Compound, Space group, System, Method, Remark, Result
manganese, "P6₃/mmc, hexagonal", -, PBEsol+DMFT, -, largest screened d-shell local moment in the paramagnetic phase 0.416 Bohr magnetons; max. d-shell μ_inst 2.061 Bohr magnetons; QP mass enhancement 1.534
MoAu₃Te₄, "P-43m, cubic", -, PBEsol+DMFT, -, largest screened d-shell local moment in the paramagnetic phase 0.613 Bohr magnetons; max. d-shell μ_inst 1.925 Bohr magnetons; QP mass enhancement 1.208
Co₃NiCu₂, "Amm2, orthorhombic", -, PBEsol+DMFT, -, largest screened d-shell local moment in the paramagnetic phase 1.177 Bohr magnetons; max. d-shell μ_inst 1.694 Bohr magnetons; QP mass enhancement 3.114
ZrCo2As2, P-3m1, on the lattice of ZrCo2P2, PBEsol+DMFT, -, largest screened d-shell local moment in the paramagnetic phase 0.140 Bohr magnetons; max. d-shell μ_inst 1.366 Bohr magnetons; QP mass enhancement 1.251
Fe₂Pt₅Ni₃, "C2/m, monoclinic", +1% uniaxial strain along [010], PBEsol+DMFT, -, largest screened d-shell local moment in the paramagnetic phase 2.658 Bohr magnetons; max. d-shell μ_inst 2.858 Bohr magnetons
Mo₅Co, "Cmmm, orthorhombic", -, PBEsol+DMFT, -, largest screened d-shell local moment in the paramagnetic phase 1.045 Bohr magnetons; max. d-shell μ_inst 1.764 Bohr magnetons; QP mass enhancement 2.048
Mn₅Ga₂Al, "I4/mmm, tetragonal", -, PBEsol+DMFT, not the ground state, largest screened d-shell local moment in the paramagnetic phase 2.153 Bohr magnetons; max. d-shell μ_inst 2.745 Bohr magnetons
Ni₃As₂O₈, "P-1, triclinic", -, PBEsol+DMFT, -, largest screened d-shell local moment in the paramagnetic phase 1.902 Bohr magnetons; max. d-shell μ_inst 1.930 Bohr magnetons
NbW, P4/nmm, -, PBEsol+DMFT, -, largest screened d-shell local moment in the paramagnetic phase 0.085 Bohr magnetons; max. d-shell μ_inst 1.720 Bohr magnetons; QP mass enhancement 1.050
FeNi₂Au, "R-3m, rhombohedral", -, PBEsol+DMFT, -, largest screened d-shell local moment in the paramagnetic phase 2.428 Bohr magnetons; max. d-shell μ_inst 2.696 Bohr magnetons
BaSrScRuO₆, "F-43m, cubic", -, PBEsol+DMFT, not the ground state, largest screened d-shell local moment in the paramagnetic phase 2.321 Bohr magnetons; max. d-shell μ_inst 2.643 Bohr magnetons
Cd₅CrNi₂O₈, "P4/mmm, tetragonal", on the lattice of Mg5CrNi2O8, PBEsol+DMFT, -, largest screened d-shell local moment in the paramagnetic phase 3.834 Bohr magnetons; max. d-shell μ_inst 3.903 Bohr magnetons
BaPbHfNbO6, P4/nmm, -, PBEsol+DMFT, -, largest screened d-shell local moment in the paramagnetic phase 0.412 Bohr magnetons; max. d-shell μ_inst 1.479 Bohr magnetons; QP mass enhancement 1.416
Zr₂IrCo, "R-3m, rhombohedral", on the lattice of Ti2IrCo, PBEsol+DMFT, -, largest screened d-shell local moment in the paramagnetic phase 0.382 Bohr magnetons; max. d-shell μ_inst 1.434 Bohr magnetons; QP mass enhancement 1.314
KMnAs, "P4/nmm, tetragonal", on the lattice of BaMnAs, PBEsol+DMFT, -, largest screened d-shell local moment in the paramagnetic phase 2.829 Bohr magnetons; max. d-shell μ_inst 3.185 Bohr magnetons
NbAg8, I4/mmm, -, PBEsol+DMFT, -, largest screened d-shell local moment in the paramagnetic phase 1.103 Bohr magnetons; max. d-shell μ_inst 2.163 Bohr magnetons; QP mass enhancement 1.489
CrIr₂Ni, "I-4m2, tetragonal", -, PBEsol+DMFT, -, largest screened d-shell local moment in the paramagnetic phase 1.208 Bohr magnetons; max. d-shell μ_inst 2.352 Bohr magnetons; QP mass enhancement 1.774
TiCu₂Ga, "Fm-3m, cubic", -, PBEsol+DMFT, -, largest screened d-shell local moment in the paramagnetic phase 0.149 Bohr magnetons; max. d-shell μ_inst 1.659 Bohr magnetons; QP mass enhancement 1.163
Mn₄Ru₈SbAs₃, "Pm-3m, cubic", "-2.25% uniaxial strain along [001], other dimensions held", PBEsol+DMFT, -, largest screened d-shell local moment in the paramagnetic phase 3.537 Bohr magnetons; max. d-shell μ_inst 3.693 Bohr magnetons
AlB2-type chromium diboride, -, -, PBEsol+DMFT, -, largest screened d-shell local moment in the paramagnetic phase 0.823 Bohr magnetons; max. d-shell μ_inst 2.037 Bohr magnetons; QP mass enhancement 2.011
CoAu₅In₂Bi₂, "P3m1, trigonal", at 0.5 GPa, PBEsol+DMFT, -, largest screened d-shell local moment in the paramagnetic phase 0.401 Bohr magnetons; max. d-shell μ_inst 1.446 Bohr magnetons; QP mass enhancement 1.326
W₂Mo₂SeTe₇, "Cm, monoclinic", -, PBEsol+DMFT, -, largest screened d-shell local moment in the paramagnetic phase 0.000 Bohr magnetons; max. d-shell μ_inst 1.778 Bohr magnetons
ZrNi₄Sb, "F-43m, cubic", +2.4% biaxial strain in the (001) plane, PBEsol+DMFT, -, largest screened d-shell local moment in the paramagnetic phase 0.138 Bohr magnetons; max. d-shell μ_inst 1.009 Bohr magnetons; QP mass enhancement 1.591
Co4CN, Fdd2, -, PBEsol+DMFT, -, largest screened d-shell local moment in the paramagnetic phase 0.246 Bohr magnetons; max. d-shell μ_inst 1.506 Bohr magnetons; QP mass enhancement 1.568